trifluorosulfonium tetrafluoroborate [No. 146] by the Bethe-Salpeter equation for an X-ray absorption spectrum (on r2SCAN's bands) -> σ_abs at the first S K-edge XAS peak (BSE) 1.48 Mb